Ge dangling bond (backed by three Si) with added F near the interface of SiO2 on relaxed Si0.75Ge0.25(001), 0.6 angstroms inside the Si0.75Ge0.25 from interface 2
functional: HSE06 hybrid DFT
remark: one site in one model; the site was built around H, so may be tight; a lower structure may be missing; not checked against measurements
fluorine binding energy relative to the interstitial 7.1 Å inside Si0.75Ge0.25, with the Fermi level at the valence band maximum of Si0.75Ge0.25 (positive if bound): 1.41 eV
E_bind(F) w.r.t. F_i 7.1 Å into Si0.75Ge0.25, positive if bound, E_F = E_midgap of Si0.75Ge0.25: 1.92 eV
energy gained by moving F from an interstitial site 7.1 Å into Si0.75Ge0.25 to the bound site, E_F at the conduction-band edge of Si0.75Ge0.25: 1.38 eV